Computed values

Crystal & Symmetry & Case & Method & Remark & Result \\
\hline
Ni$_{5}$AuSe$_{8}$ & F$\bar{4}$3m & neutral Ni-site vacancy (V$_\text{Ni}$) (4-fold site), 28-atom simulation cell & DFT-PBEsol & - & density of states within about 0.4 eV of the Fermi level 0.600 states/eV per atom \\
Y$_{6}$CaSe$_{8}$ & Fm$\bar{3}$m & neutral Se-site vacancy (V$_\text{Se}$) (6-fold site), relative to the pure elements, supercell of 60 atoms & DFT-r2SCAN & doubtful & defect formation energy 4.16 eV \\
Ta3Nb2TiC6 & P1 & neutral Ti-on-Nb antisite (site 1 of 2), 24-atom cell & DFT-r2SCAN & - & mean outward shift of the defect site's first shell of neighbours -0.023 Å; largest shift of a host atom 0.025 Å \\
TiVS3 & P21/m & - & DFT (LDA) & - & density of states within about 0.4 eV of the Fermi level 0.663 states/eV per atom \\